PET-MAD-S 1.6 (machine-learned potential) gives BiBaF₆ (space group C2/m) (remark: doubtful: it includes the strain energy of another functional's geometry) a formation energy of -2.98 eV per atom.

N12 predicts that NiPt₂Fe (space group P4/mmm) has an orbital moment of the most magnetic element of 0.071 μB.

PBEsol+SOC predicts that BaMn2Ge2 (space group I4/mmm) (spins ferromagnetic) has a calculated band gap of 0.00 eV.

DFT (PBEsol) gives half-Heusler ErNiSb (space group F-43m) an elastic constant C12 of 45.45 GPa, an elastic constant C44 of 43.34 GPa, a largest spin moment on one atom of 2.658 μB, a Poisson's ratio (Hill average) of 0.261, a longitudinal speed of sound in a polycrystal of 4.159 km/s and a transverse speed of sound in a polycrystal of 2.366 km/s.